{"formula": "CsRhSe2", "sg": "R3m", "case": "(11-20) surface, 7.8 Å film", "xc": "r2SCAN", "specific surface energy [J/m2]": 0.46}
{"formula": "Al8PAs3Sb4", "sg": "Pm", "case": "neutral Al vacancy (site 5 of 8), 32-atom cell", "xc": "r2SCAN", "average displacement of first-nearest-neighbor atoms away from the defect site [Å]": -0.141, "max. displacement of host atoms [Å]": 0.318}